## monoclinic Ag3AuSn (Cm)
r2SCAN-L results
remark: doubtful: it includes the strain energy of another functional's geometry
mixing enthalpy with respect to I4/m Ag4Sn and I4/m Au4Sn: -32.20 meV per atom